UV2 (Fd-3m), +1.5% uniaxial strain along [001] by PBEsol+SOC → density of states within about 0.2 eV of the Fermi level 1.911 states/eV per atom, energy relative to the unstrained cell 1.898 meV/atom, uniaxial stress, positive in tension 2.503 GPa